At the DFT (r2SCAN) level, Th2Mn3Ge2C2 (I4/mmm) shows a largest local moment of 3.68 Bohr magnetons, a volume magnetization μ0M of 0.00 T, a Fermi-level spin polarization magnitude of 0.0 % and an energy advantage of parallel spin alignment over the best alternative arrangement of -200 meV per magnetic atom.
At the r²SCAN+U+rVV10 level, CrVTeBr3 (Pmc21) shows a largest local moment of 3.29 Bohr magnetons, a volume magnetization μ0M of 0.45 T and an energy advantage of parallel spin alignment over the best alternative arrangement of 2 meV per magnetic atom.